Calculated properties

crystal & space group & functional & formation enthalpy [eV atom⁻¹] \\
\hline
C₂VW & P4̄m2 & DFT (PBEsol) & 0.3 \\
CCdSe₃ & R3̄c & DFT (PBE) & 0.2 \\